Compound; Case; Functional; Remark; Result
Al substituting for Sc at the Al3Sc(111)/Ti-terminated TiN(111) coincidence interface; Γ = 1/0.87 nm⁻² (antisite atoms), 1:4 surface-cell registry, azimuthal rotation 0°, TiN strained -3.4% and -3.4%; r2SCAN meta-GGA; "this method missed its lab check; an idealized interface, with no sites tried inside the TiN; the conductor would break within itself first"; "Rice–Wang ΔW_sep per antisite atom (TiN fracture surface, < 0 embrittling) 1.51 eV; ΔW_sep per area (antisite on the TiN fracture surface) 0.28 J/m2"
Si substituting for Ti at the coincidence interface of C54 TiSi2(001) with two sheets of graphene; one antisite atom per 0.59 nm², matched at 1:4 surface cells, rotated by 0.1°, graphene strained by -2.8% and -3.4%, with a the shortest axis and c the longest; RPBE+D4; "the same calculation in r2SCAN missed its lab check; an idealized interface, with no sites tried inside the graphene"; Rice–Wang ΔW_sep per antisite atom (TiSi2 fracture surface, < 0 embrittling) -0.19 eV